Task: estimate the RPBE on rescaled r²SCAN geometries result for a free-standing 1.88 nm thick (112) film of Al3Hf [I4/mmm] (D022 structure, 8 atomic layers, 300 K, current along [11-1]) (remark: not checked against measurements).
Answer: ballistic conductance divided by width (G<sub>b</sub>/W) 8.44 G₀/nm, ballistic conductance per unit cross-sectional area 0.344 ×10¹⁵ S/m², specific ballistic conductance (G/A) divided by its bulk value 0.725 and conductivity ratio σ/σ<sub>bulk</sub> assuming equal, constant relaxation times 0.454

Task: estimate the DFT (r2SCAN) result for a free-standing 0.66 nm thick (101) film of Al<sub>3</sub>Ru<sub>2</sub> [I4/mmm] (11-layer slab, Al-terminated on both sides, outermost Al–Al interlayer spacing 0.58 Å before relaxation, transport along [010] at 300 K) (remark: not checked against measurements).
Answer: ballistic conductance divided by width (G<sub>b</sub>/W) 4.62 G₀/nm, ballistic conductance per unit cross-sectional area 0.541 ×10¹⁵ S/m², specific ballistic conductance (G/A) divided by its bulk value 1.11 and conductivity ratio σ/σ<sub>bulk</sub> assuming equal, constant relaxation times 0.756

Q: What does PBEsol on rescaled r²SCAN geometries give for a free-standing 1.14 nm thick (001) film of TaP [I4<sub>1</sub>md] (8 atomic layers thick, inequivalent surfaces, Ta-terminated top covered by an ordered chlorine overlayer at 9 atoms nm⁻², T = 300 K, current ∥ the less conductive in-plane ⟨100⟩ axis) (remark: not checked against measurements)?
A: The ballistic-limit G/W (chemical potential shift Δμ = -0.2 eV) is 5.32 G₀/nm, the ballistic-limit G/W (chemical potential shift Δμ = -0.1 eV) is 4.67 G₀/nm, the ballistic-limit G/W (chemical potential shift Δμ = +0.1 eV) is 2.99 G₀/nm and the ballistic-limit G/W (chemical potential shift Δμ = +0.2 eV) is 2.12 G₀/nm.

Q: What does RPBE on rescaled r²SCAN geometries give for a free-standing 1.87 nm thick (110) film of TaN [Fm-3m] (number of atomic layers: 12, T: 300 K, transport axis: [001]) (remark: not checked against measurements)?
A: The ballistic conductance divided by width (G<sub>b</sub>/W) is 15.0 G₀/nm, the ballistic conductance per unit cross-sectional area is 0.619 ×10¹⁵ S/m², the specific ballistic conductance (G/A) divided by its bulk value is 0.426, the conductivity ratio σ/σ<sub>bulk</sub> assuming equal, constant relaxation times is 0.198 and the majority-spin fraction of the ballistic conductance is 49 %.

Q: What does PBEsol + non-self-consistent spin-orbit coupling on rescaled r²SCAN geometries give for a free-standing 1.09 nm thick (112) film of NbP [I4<sub>1</sub>md] ([1-10] transport at 300 K, asymmetrically terminated film of 10 atomic planes, Nb-terminated top side decorated with ordered O adatoms at an areal density of 3.4 nm⁻²) (remark: not checked against measurements)?
A: The ballistic conductance divided by width (G<sub>b</sub>/W) is 2.05 G₀/nm, the ballistic conductance per unit cross-sectional area is 0.146 ×10¹⁵ S/m², the specific ballistic conductance (G/A) divided by its bulk value is 2.26 and the conductivity ratio σ/σ<sub>bulk</sub> assuming equal, constant relaxation times is 0.768.

Task: estimate the PBEsol on rescaled r²SCAN geometries result for a free-standing 0.64 nm thick (111) film of TaC [Fm-3m] (5 atomic layers, Ta-terminated on both sides, T = 300 K, transport along [10-1]) (remark: not checked against measurements).
Answer: ballistic-limit G/W (chemical potential shift Δμ = -0.2 eV) 9.67 G₀/nm, ballistic-limit G/W (chemical potential shift Δμ = -0.1 eV) 9.70 G₀/nm, ballistic-limit G/W (chemical potential shift Δμ = +0.1 eV) 6.19 G₀/nm and ballistic-limit G/W (chemical potential shift Δμ = +0.2 eV) 5.87 G₀/nm

Q: What does RPBE on rescaled r²SCAN geometries give for a free-standing 1.69 nm thick (110) film of ScAl<sub>2</sub> [Fd-3m] (13 atomic layers, Al-terminated on both sides, T = 300 K, transport along [001]) (remark: not checked against measurements)?
A: The ballistic-limit G/W (chemical potential shift Δμ = -0.2 eV) is 10.6 G₀/nm, the ballistic-limit G/W (chemical potential shift Δμ = -0.1 eV) is 8.89 G₀/nm, the ballistic-limit G/W (chemical potential shift Δμ = +0.1 eV) is 8.10 G₀/nm and the ballistic-limit G/W (chemical potential shift Δμ = +0.2 eV) is 7.98 G₀/nm.

Task: estimate the RPBE on rescaled r²SCAN geometries result for a free-standing 2.98 nm thick (001) film of TiSi<sub>2</sub> [Fddd] (a < b < c setting, 14 atomic layers thick, ordered N adlayer on the top surface at 5.1 atoms/nm², T = 300 K, transport along [100]) (remark: not checked against measurements; functionals differ widely on its moments).
Answer: ballistic conductance divided by width (G<sub>b</sub>/W) 20.8 G₀/nm, ballistic conductance per unit cross-sectional area 0.534 ×10¹⁵ S/m², specific ballistic conductance (G/A) divided by its bulk value 0.807, conductivity ratio σ/σ<sub>bulk</sub> assuming equal, constant relaxation times 0.612 and ballistic conductance relative to the clean film along the same crystal direction 0.978

Task: estimate the PBEsol on rescaled r²SCAN geometries result for a free-standing 1.21 nm thick (010) film of PdSi [Pnma] (number of atomic layers: 7, T: 300 K, transport axis: [100]) (remark: not checked against measurements).
Answer: ballistic conductance divided by width (G<sub>b</sub>/W) 8.84 G₀/nm, ballistic conductance per unit cross-sectional area 0.571 ×10¹⁵ S/m², specific ballistic conductance (G/A) divided by its bulk value 0.944 and conductivity ratio σ/σ<sub>bulk</sub> assuming equal, constant relaxation times 0.626

Task: estimate the PBEsol + non-self-consistent spin-orbit coupling on rescaled r²SCAN geometries result for a free-standing 1.05 nm thick (10-11) film of Re [P63/mmc] (10 atomic layers, both faces Re-terminated and cut 0.35 Å above the next layer, 300 K, current along [11-2-3]) (remark: not checked against measurements).
Answer: ballistic conductance divided by width (G<sub>b</sub>/W) 6.81 G₀/nm, ballistic conductance per unit cross-sectional area 0.503 ×10¹⁵ S/m², specific ballistic conductance (G/A) divided by its bulk value 0.510 and conductivity ratio σ/σ<sub>bulk</sub> assuming equal, constant relaxation times 0.200

Q: What does DFT (r2SCAN) give for a free-standing 3.14 nm thick (001) film of IrSi [Pnma] (40-atomic-layer slab, both surfaces Si-terminated, unrelaxed spacing of 0.89 Å to the subsurface Ir layer, T = 300 K, transport along [010]) (remark: not checked against measurements)?
A: The ballistic conductance divided by width (G<sub>b</sub>/W) is 26.1 G₀/nm, the ballistic conductance per unit cross-sectional area is 0.644 ×10¹⁵ S/m², the specific ballistic conductance (G/A) divided by its bulk value is 0.947 and the conductivity ratio σ/σ<sub>bulk</sub> assuming equal, constant relaxation times is 0.826.

Q: What does DFT (PBEsol) give for a free-standing 0.49 nm thick (110) film of Ni [Fm-3m] (4 atomic layers, 300 K, current along [1-10]) (remark: not checked against measurements)?
A: The ballistic conductance divided by width (G<sub>b</sub>/W) is 10.4 G₀/nm, the ballistic conductance per unit cross-sectional area is 1.64 ×10¹⁵ S/m², the specific ballistic conductance (G/A) divided by its bulk value is 0.861, the conductivity ratio σ/σ<sub>bulk</sub> assuming equal, constant relaxation times is 0.831 and the majority-spin fraction of the ballistic conductance is 33 %.

Task: estimate the DFT (PBEsol) result for a free-standing 1.13 nm thick (111) film of Pt [Fm-3m] (5 atomic layers thick, top surface covered by an ordered fluorine overlayer at 7.5 atoms nm⁻², T = 300 K, current ∥ [10-1]) (remark: not checked against measurements).
Answer: ballistic-limit G/W (chemical potential shift Δμ = -0.2 eV) 22.5 G₀/nm, ballistic-limit G/W (chemical potential shift Δμ = -0.1 eV) 22.9 G₀/nm, ballistic-limit G/W (chemical potential shift Δμ = +0.1 eV) 17.6 G₀/nm and ballistic-limit G/W (chemical potential shift Δμ = +0.2 eV) 15.1 G₀/nm

Task: estimate the DFT (r2SCAN) result for a free-standing 1.87 nm thick (01-11) film of Ta<sub>2</sub>N [P-3m1] (24-atomic-layer slab, both surfaces Ta-terminated, unrelaxed spacing of 0.18 Å to the subsurface N layer, T = 300 K, transport along [2-1-10]) (remark: not checked against measurements).
Answer: ballistic conductance divided by width (G<sub>b</sub>/W) 14.8 G₀/nm, ballistic conductance per unit cross-sectional area 0.614 ×10¹⁵ S/m², specific ballistic conductance (G/A) divided by its bulk value 0.873 and conductivity ratio σ/σ<sub>bulk</sub> assuming equal, constant relaxation times 0.592

Task: estimate the RPBE on rescaled r²SCAN geometries result for a free-standing 2.95 nm thick (110) film of WSi<sub>2</sub> [I4/mmm] (number of atomic layers: 13, T: 300 K, transport axis: [1-10]) (remark: not checked against measurements).
Answer: ballistic-limit G/W (chemical potential shift Δμ = -0.2 eV) 11.1 G₀/nm, ballistic-limit G/W (chemical potential shift Δμ = -0.1 eV) 9.33 G₀/nm, ballistic-limit G/W (chemical potential shift Δμ = +0.1 eV) 10.6 G₀/nm and ballistic-limit G/W (chemical potential shift Δμ = +0.2 eV) 10.6 G₀/nm

Task: estimate the PBEsol + non-self-consistent spin-orbit coupling on rescaled r²SCAN geometries result for a free-standing 1.25 nm thick (0001) film of Pd<sub>2</sub>Si [P-62m] (7 atomic planes, Pd/Si termination top and bottom, bulk-truncated distance to the next Pd/Si layer 1.75 Å, 300 K, I ∥ [11-20]) (remark: not checked against measurements).
Answer: ballistic conductance divided by width (G<sub>b</sub>/W) 4.06 G₀/nm, ballistic conductance per unit cross-sectional area 0.254 ×10¹⁵ S/m², specific ballistic conductance (G/A) divided by its bulk value 0.727 and conductivity ratio σ/σ<sub>bulk</sub> assuming equal, constant relaxation times 0.864